Computed values

With DFT (r2SCAN), we obtain for Cs$_{2}$Li$_{3}$GaO$_{4}$ [Ibam] a vibrational free energy at 50 K of 58 meV per atom, a vibrational free energy at 100 K of 55 meV per atom, a vibrational free energy at 200 K of 42 meV per atom, a vibrational free energy at 298 K of 21 meV per atom, a vibrational free energy at 600 K of -81 meV per atom and a vibrational free energy at 1000 K of -272 meV per atom. Calculations on La2O2(O2) [Immm] with DFT (r2SCAN) yield a vibrational free energy at 50 K of 52 meV per atom, a vibrational free energy at 100 K of 50 meV per atom, a vibrational free energy at 200 K of 37 meV per atom, a vibrational free energy at 298 K of 16 meV per atom, a vibrational free energy at 600 K of -88 meV per atom and a vibrational free energy at 1000 K of -283 meV per atom. Calculations on Cu$_{2}$ScGaO$_{4}$ [P$\bar{3}$m1] with DFT (r2SCAN) yield a vibrational free energy at 50 K of 63 meV per atom, a vibrational free energy at 100 K of 61 meV per atom, a vibrational free energy at 200 K of 50 meV per atom, a vibrational free energy at 298 K of 32 meV per atom, a vibrational free energy at 600 K of -61 meV per atom and a vibrational free energy at 1000 K of -240 meV per atom. With DFT (r2SCAN), we obtain for CsCaP$_{3}$O$_{9}$ [Pnma] a vibrational free energy at 50 K of 90 meV per atom, a vibrational free energy at 100 K of 87 meV per atom, a vibrational free energy at 200 K of 76 meV per atom, a vibrational free energy at 298 K of 59 meV per atom, a vibrational free energy at 600 K of -27 meV per atom and a vibrational free energy at 1000 K of -191 meV per atom.